Computed values

With MACE-MPA-0 (machine-learned potential), we obtain for a neutral cobalt antisite on the palladium site (next to 4 Co, 2 Ni and 6 Pd) in monoclinic Co5Ni3Pd4 (Cm, no. 8) (36-atom supercell, referenced to the pure elements) an energy of formation of -0.06 eV.
With WC, we obtain for a neutral La vacancy (8-fold site) in La3In3Ga (P-1) (28-atom cell, from the pure elements) (remark: doubtful: it includes the strain energy of another functional's geometry) an energy of formation of 2.92 eV.